{"compound": "amorphous InGaZnO4 (a-InGaZnO4)", "system": "O atom (bonded to 1 In, 1 Ga and 1 Zn; 2.95 Å from the defect) at an O vacancy holding one H (charge -1; as H on metal; the missing O was bonded to 2 Ga and 1 Zn; nearest metals Ga at 1.9 Å, Zn at 2.1 Å, Ga at 2.7 Å, Ga at 3.1 Å and Zn at 3.4 Å)", "method": "r²SCAN", "remark": "such values missed their lab check; a learned potential made the glass; it may ionize in a larger cell; metals trap two of the electrons, and in HSE06 such forms are almost never as stable as charge +1", "C_Q(¹⁷O) [MHz]": 3.69, "EFG tensor asymmetry": 0.53}
{"compound": "In-Ga-Zn oxide (amorphous, 1:1:2 metal atomic ratio)", "system": "O atom (bonded to 3 Ga and 1 Zn; to 2 Ga and 1 Zn without the defect; 3.24 Å from the defect) at an O vacancy (charge 0; the missing O was bonded to 2 Ga and 1 Zn; nearest metals Ga at 1.6 Å, Ga at 1.6 Å, Zn at 2.4 Å, Zn at 3.2 Å and Zn at 3.6 Å)", "method": "LAK on r2SCAN geometries", "remark": "such values missed their lab check; a learned potential made the glass", "C_Q(¹⁷O) [MHz]": -2.39}
{"compound": "In-Ga-Zn oxide (amorphous, 2:1:1 metal atomic ratio)", "system": "O atom (bonded to 1 In, 1 Ga and 1 Zn; 2.91 Å from the defect) at an O vacancy holding one H (charge -1; as H on metal; the missing O was bonded to 1 Ga and 2 Zn; nearest metals Zn at 1.6 Å, Ga at 1.6 Å, Zn at 2.2 Å, Zn at 2.6 Å and In at 3.3 Å)", "method": "HSE06 on r2SCAN geometries", "remark": "such values missed their lab check; a learned potential made the glass; the structure isn't a minimum in HSE06; it may ionize in a larger cell; metals trap two of the electrons, and in HSE06 such forms are almost never as stable as charge +1", "C_Q(¹⁷O) [MHz]": 4.52}
{"compound": "In-Ga-Zn oxide (amorphous, 1:3:2 metal atomic ratio)", "system": "O atom (bonded to 1 In, 1 Ga and 1 Zn; to 2 In, 1 Ga and 1 Zn without the defect; 1.43 Å from the defect) at interstitial H (charge -1; as a hydroxyl; nearest metals Ga at 2.4 Å, Ga at 2.4 Å, In at 2.6 Å, In at 2.6 Å and Ga at 3.0 Å)", "method": "r²SCAN", "remark": "such values missed their lab check; a learned potential made the glass; it may ionize in a larger cell; metals trap two of the electrons, and in HSE06 such forms are almost never as stable as charge +1", "C_Q(¹⁷O) [MHz]": -1.89, "EFG tensor asymmetry": 0.59}
{"compound": "Ga-Zn-O in the amorphous phase (Ga:Zn at. ratio 1:5)", "system": "O atom (bonded to 4 Zn; 2.77 Å from the defect) at an O vacancy holding one H (charge +1; as H on metal; the missing O was bonded to 1 Ga and 2 Zn; nearest metals Ga at 1.9 Å, Zn at 2.0 Å, Zn at 2.6 Å, Zn at 2.8 Å and Zn at 2.9 Å)", "method": "r²SCAN", "remark": "such values missed their lab check; a learned potential made the glass; includes a lasting rearrangement of the glass", "C_Q(¹⁷O) [MHz]": -2.05, "EFG tensor asymmetry": 0.88}
{"compound": "In-Ga-Zn oxide (amorphous, 1:4:1 metal atomic ratio)", "system": "O atom (bonded to 2 In and 2 Ga; to 1 In and 2 Ga without the defect; 2.21 Å from the defect) at an O vacancy (charge 0; the missing O was bonded to 1 In and 2 Ga; nearest metals Ga at 1.3 Å, Ga at 1.6 Å, In at 2.2 Å, In at 3.4 Å and Ga at 3.4 Å)", "method": "HSE06 on r2SCAN geometries", "remark": "such values missed their lab check; a learned potential made the glass", "C_Q(¹⁷O) [MHz]": -3.82}
{"compound": "In-Ga-Zn oxide (amorphous, 4:1:1 metal atomic ratio)", "system": "O atom (bonded to 3 In and 1 Zn at 2.06 to 2.34 Å), pristine, quenched model 3", "method": "HSE06 on r2SCAN geometries", "remark": "such values missed their lab check; a learned potential made the glass; the sign means little, as η is near 1", "C_Q(¹⁷O) [MHz]": -2.15}
{"compound": "In-Zn-O in the amorphous phase (In:Zn at. ratio 2:1)", "system": "O atom (bonded to 4 In at 2.14 to 2.28 Å) (the 3rd highest in coupling of 3 such), pristine, quenched model 1", "method": "r²SCAN", "remark": "such values missed their lab check; a learned potential made the glass", "C_Q(¹⁷O) [MHz]": -1.94, "EFG tensor asymmetry": 0.60}